Simulation summary

Co3Li5NiO12Si3 (Pc) was studied in r²SCAN+U, where its volume per atom equals 10.3 A^3/atom. delafossite CuLaO2 was studied in DFT-HSE06, where its calculated energy band gap equals 3.87 eV. CsO16V7 (P-4) was studied in DFT-r2SCAN, where its calculated energy band gap equals 0.00 eV. Within r²SCAN+rVV10, the (111) surface of CaMo2SiO4(PO4)2 (C2/c) is found to have a surface formation energy of 0.99 J/m2. Within DFT-HSE06, As4CdGe2Zn (I-4) is found to have a calculated energy band gap of 0.71 eV. Within r²SCANh, Y8SnTa3O21 (C2) is found to have a calculated energy band gap of 2.45 eV. BiGaO4 (P2/c) (without spin polarization) was studied in DFT-r2SCAN, where its D_calc equals 8.28 g/cm^3 and its crystal binding energy relative to isolated atoms equals 4.11 eV/atom. Hydrogen in an interstitial position in InLi2O4Sc (I-4m2) was studied in DFT-r2SCAN, where its effective volume of one added hydrogen atom equals 11.6 Å³ and its net spin moment change of the simulation cell after inserting one hydrogen atom equals 0.00 Bohr magnetons. Br2F6SiZr (P-421m) was studied in DFT-r2SCAN, where its volume per atom equals 26.2 A^3/atom. Zr4Ni2In5 (P2/m) was studied in DFT-r2SCAN, where its enthalpy of formation equals -0.45 eV/atom. Within DFT-r2SCAN, Li3NbS4Se4Zn4 (P-4) is found to have a shear modulus of 18 GPa and a Young's modulus E of 47 GPa. The (112) surface of Mg2SnSiN4 (I-42m) was studied in DFT-r2SCAN (remark: may be polar), where its surface formation energy equals 2.38 J/m2. Within r²SCAN+rVV10, HfPo2 (P-3m1) is found to have an enthalpy of formation of -0.65 eV/atom. NiV (Pmm2) was studied in DFT-r2SCAN (remark: the magnetic order is undecided), where its largest atom-resolved magnetic moment equals 0.81 Bohr magnetons, its net magnetization equals 0.30 T and its spin polarization ratio at the Fermi energy (absolute value) equals 0.00 %. Within DFT-r2SCAN, Mg5Mo6O15(100) (I-4m2) is found to have a surface formation energy of 1.06 J/m2. tin(II) phosphite (Cmce) was studied in DFT-HSE06, where its calculated energy band gap equals 4.35 eV. Within DFT-r2SCAN, FLa32O31S16Se8 (Pmm2) is found to have a D_calc of 5.61 g/cm^3, an energy relative to competing phases of 15 meV per atom and a crystal binding energy relative to isolated atoms of 6.36 eV/atom. Within r²SCAN+rVV10, Mo4S10Se7Te3Ti3Zr3 (P3) is found to have a calculated energy band gap of 0.00 eV. Within DFT-r2SCAN, GdSc15O24 (R-3) (remark: the magnetic order is undecided) is found to have a net magnetization of 0.17 Bohr magnetons per atom. Within TASK, Ba5O9Sr2 (I4/mmm) is found to have a calculated TASK band gap indirectness (E_dir − E_g) of 0.19 eV. Within DFT-r2SCAN, the (100) surface of TiNb3S6 (Pmma) (slab: large) is found to have a r²SCAN adsorption energy of H of -0.42 eV. Within DFT-r2SCAN, Bi5Ga2O12 (C2/m) (remark: the magnetic order is undecided) is found to have a net magnetization of 0.05 Bohr magnetons per atom. Within r²SCAN+rVV10, CsGa2Ge2Rh4 (I4/mmm) is found to have a net magnetization of 0.00 Bohr magnetons per atom. Within r²SCAN+rVV10, Cu3Sc5In2S10 (P3m1) is found to have a net magnetization of 0.00 Bohr magnetons per atom. Within DFT-r2SCAN, the (101) surface of Ni4B3 (Pnma) (no spin) is found to have a surface formation energy of 2.33 J/m2. Within r²SCAN+rVV10, F3Nb2O2 (C2/c) is found to have an enthalpy of formation of -3.06 eV/atom. Within DFT-r2SCAN, FeGdO12Sc3Y (P1) is found to have a D_calc of 5.15 g/cm^3, an energy relative to competing phases of 135 meV per atom and a crystal binding energy relative to isolated atoms of 6.05 eV/atom. Within DFT-r2SCAN, tristrontium aluminate (I4/mmm) is found to have an enthalpy of formation of -3.17 eV/atom. Measurements on Sr3Al2O6 (Pa-3) find a formation enthalpy of -844.79 kcal/mol (298 K). O6Pb2TeZn (Fm-3m) was studied in DFT-HSE06, where its enthalpy of formation equals -1.11 eV/atom. tetragonal SiS2 (I-42d) was studied in DD-r²SCANH, where its offset of the lowest direct gap above the band gap computed with DD-r²SCANH equals 0.12 eV. Within DFT-HSE06, Ba4SnTe5 (I4) is found to have a volume per atom of 41.9 A^3/atom. Within DFT-r2SCAN, ClI18IrLi2O14Y14 (P-1) is found to have an enthalpy of formation of -2.63 eV/atom.